{"compound": "RuY2LiO6", "space_group": "P21/c, no. 14", "method": "SOGGA", "remark": "not the ground state; doubtful: the gap is so narrow that the bands may be inverted", "reciprocal of the direction-averaged inverse hole effective mass [m0]": 2.127}
{"compound": "Ga2MgGeN4", "space_group": "I-42m, no. 121", "method": "OFR2", "reciprocal of the direction-averaged inverse hole effective mass [m0]": 0.493}
{"compound": "LiNa4I5", "space_group": "R-3m, no. 166", "method": "PBEsol", "reciprocal of the direction-averaged inverse hole effective mass [m0]": 0.815, "G_VRH [GPa]": 9.66, "Young's modulus (Voigt–Reuss–Hill average) [GPa]": 24.60, "elastic modulus C11 [GPa]": 29.36, "elastic modulus C12 [GPa]": 11.47}
{"compound": "Cd2Mg2S3Se", "space_group": "P3m1, no. 156", "method": "HLE17", "reciprocal of the direction-averaged inverse hole effective mass [m0]": 0.631}